Computed values

Calculations on In$_3$GaSbAs$_3$ in R3m with MS1 yield a mean atomic volume of 28.8 Å³/atom.